Simulation summary

ordered Mg₀.₅Zn₀.₅Se₀.₅S₀.₅ (No. 160) by DFT (r2SCAN) -> S quadrupolar coupling magnitude 5.59 MHz, highest-frequency S NQR line 2.80 MHz
Pd₁₂Bi₃Sb (No. 123) by DFT (r2SCAN) -> CIE L* 84, color coordinate a* 0.00, color parameter b* 2, CIELAB chroma 2
C₂₄H₁₉NO₅S (No. 1) by r²SCAN+rVV10 shifted to the HSE06 gap -> refractive index for 589 nm light polarised at an angle of 38° to the b-axis 1.68, index of refraction at 36° to the a-axis for a wavelength of 589 nm 1.86, n(589 nm) at 36° from c 2.12
K3CaCr2Cl9 (P-3m1) by r²SCAN+U+rVV10 -> saturation magnetization 0.24 T, electron spin polarisation at ε_F 100 %